First-principles data

Calculations on MgPd₄In₃ (I4/mmm) with DFT-r2SCAN yield a DOS near EF (about ±0.4 eV) of 0.327 states/eV per atom.

Calculations on Zn₂Ga (I4/mmm) with WC yield a DOS near EF (about ±0.4 eV) of 0.247 states/eV per atom.